We ran rev-vdW-DF2//r²SCAN+rVV10 on (cyclopentadienyl)indium adsorbed on amorphous HfO2 with 6.7 OH per nm² (1.19 nm² cell) (remark: not checked against measurements; one patch of a glass that a learned potential made) and found that its molecular adsorption energy (negative if bound) is -0.71 eV. We ran RPBE//r²SCAN+rVV10 on the reaction C2H6ClSi* → CH3* + CH3ClSi* at a full inhibitor layer of dichlorodimethylsilane (bound by SiMe2Cl2 → SiC2H6Cl* + Cl*; 1.7 per nm²) on clean TiN(100) (1.78 nm² surface unit cell) (remark: r2SCAN+rVV10 missed its lab check on layers' densities and losses; the products may lie far above their lowest places) and found that its ΔEr (products adsorbed on the surface) is 1.60 eV. When the reaction O-[C3H9Si]* + Mn(iPr-amd)2 → O-Mn(iPr-amd)* + [C3H9Si]iPr-amd (Mn(iPr-amd)2 = bis(N,N'-diisopropylacetamidinato)manganese) at a full inhibitor layer of (dimethylamino)trimethylsilane (bound by SiMe3(NMe2) + H* → SiC3H9* + C2H7N; 2.8 per nm²), less one molecule per cell, on a-SiO2 with an OH site density of 4.1 sites/nm² (1.45 nm² surface unit cell) is calculated with r²SCAN+rVV10 (remark: not checked against measurements; a higher saddle may lie on the way; an unconfirmed saddle; crowded by its periodic images; one patch of a glass that a learned potential made; the slab has a lower form), the barrier height measured from the adsorbed state is 2.95 eV. When tris(acetylacetonato)ruthenium adsorbed on a full inhibitor layer of butanethiol (bound by BuSH → C4H9S* + ½ H2; 5.7 per nm²), less one molecule per cell, on bare Ru(0001) (1.57 nm² cell) is calculated with transition-state theory on rev-vdW-DF2//r²SCAN+rVV10 (remark: not checked against measurements; with estimated vibrations), the Arrhenius desorption activation energy of the intact molecule at 250 °C is 0.70 eV, the log10 of the first-order rate constant for molecular desorption in s⁻¹ at 150 °C is 11.2 and the log10 of the first-order rate constant for molecular desorption in s⁻¹ at 250 °C is 12.9. We ran transition-state theory on r²SCAN+rVV10 on the reaction AlMe2(OiPr) → AlMe(OiPr)* + Me* (AlMe2(OiPr) = isopropoxodimethylaluminium) at a full inhibitor layer of acetylacetone (enol) (bound by Hacac → C5H7O2* + ½ H2; 2.7 per nm²) on Cu(111) (clean surface) (A = 1.48 nm², P = 10 Pa) (remark: not checked against measurements; from a constrained structure, not a true saddle; the inhibitors move aside, over an unknown barrier; the top may be a constrained point on the way into the layer; with estimated vibrations) and found that its lg(k/s⁻¹) for the reaction starting from the adsorbed state, 250 °C is 1.9. When the reaction C4H9S* + H2 → BuSH + H* at a full inhibitor layer of butanethiol (bound by BuSH → C4H9S* + ½ H2; 6.1 per nm²) on W(110) (clean surface) (A = 1.48 nm², P = 10 Pa) is calculated with transition-state theory on optB88-vdW//r²SCAN+rVV10 (remark: r2SCAN+rVV10 missed its lab check on layers' densities and losses; a higher saddle may lie on the way; a lower path may exist; the loss may only thin the layer), the log10 of the net rate per site in s⁻¹ at 150 °C, for this reaction in the absence of competing ones is -19.8, the log10 of the net rate per site in s⁻¹ at 250 °C, for this reaction in the absence of competing ones is -14.4, the log10 of the net rate per site in s⁻¹ at 350 °C, for this reaction in the absence of competing ones is -10.8 and the log10 of the net rate per site in s⁻¹ at 450 °C, for this reaction in the absence of competing ones is -8.3.